DFT results

NbSeTa in No. 99, fixed TaNbS cell by rVV10 -> calculated band gap E<sub>g</sub> 0.0 eV
weberite-type La<sub>3</sub>NbO<sub>7</sub> in No. 62, (100) in-plane biaxial strain of +1.2% by HSE06 -> calculated band gap E<sub>g</sub> 4.5 eV [expt.: unstrained La3NbO7 (phase not stated): band gap 3.9 eV (powder)]
FeNbO<sub>6</sub>Sr<sub>2</sub> in No. 12, +2.4% uniaxial deformation along [010], cell otherwise fixed by r2SCAN+rVV10 (remark: not the ground state) -> calculated band gap E<sub>g</sub> 1.0 eV [expt.: unstrained FeNbO6Sr2 (cubic double perovskite, Fm-3m): band gap 2.06 eV]
rutile-type CrO<sub>2</sub> by BEEF-vdW (remark: not the ground state) -> calculated band gap E<sub>g</sub> 0.0 eV
Br<sub>2</sub>Cl<sub>4</sub>Rb<sub>2</sub>Te in No. 139, +1.6% uniaxial deformation along [110], cell otherwise fixed by RS-DDH -> calculated band gap E<sub>g</sub> 3.9 eV
C<sub>4</sub>N<sub>5</sub>Se<sub>3</sub> in No. 2 by r²SCAN -> calculated band gap E<sub>g</sub> 0.0 eV
Ba<sub>2</sub>GeS<sub>2</sub>Se<sub>2</sub> in No. 11 by HSE06 -> calculated band gap E<sub>g</sub> 2.8 eV
BeHg<sub>3</sub>S<sub>4</sub> in No. 160 by HSE06 -> calculated band gap E<sub>g</sub> 1.0 eV
MoO<sub>12</sub>W<sub>3</sub> in No. 107, (110) in-plane biaxial strain of +2% by PBE0 -> calculated band gap E<sub>g</sub> 2.1 eV
Ge<sub>4</sub>Hf<sub>2</sub>Ni<sub>4</sub>Ti in No. 71 by HSE06 -> calculated band gap E<sub>g</sub> 0.0 eV
Au<sub>5</sub>Mo in No. 189 by HISS -> calculated band gap E<sub>g</sub> 0.0 eV
CrO<sub>6</sub>Pd<sub>2</sub> in No. 12, spins antiparallel between neighbouring (110) planes by rev-vdW-DF2 -> calculated band gap E<sub>g</sub> 0.0 eV
IrW in No. 65, strained +3% in shear between [001] and [100] by HSE06 -> calculated band gap E<sub>g</sub> 0.0 eV
Al<sub>2</sub>Cd<sub>3</sub>Se<sub>6</sub> in No. 146 by GW (G0W0@r2SCAN) -> calculated band gap E<sub>g</sub> 2.7 eV
AlCu<sub>4</sub>Sc<sub>5</sub> in No. 123, under uniaxial strain of +1.5% in the [100] direction by HSE06 -> calculated band gap E<sub>g</sub> 0.0 eV
Cu<sub>2</sub>S<sub>2</sub>Se<sub>2</sub>SiZn in No. 42, P = 12 GPa by HSE06 -> calculated band gap E<sub>g</sub> 2.5 eV